wurtzite aluminum nitride, gallium–nitrogen defect pair (Ga_{Al}–N_{i}), charge +2, spin 1/2, about C1 symmetry, nucleus: Al with 4 N at 1.83 to 2.00 Å, 2.48 Å from the atom with the most spin by r2SCAN on HSE06 geometries (remark: the isotropic part lacks core polarization) → isotropic ²⁷Al hyperfine coupling a 31.3 MHz, axial ²⁷Al hyperfine coupling b (A∥ = a + 2b) 5.06 MHz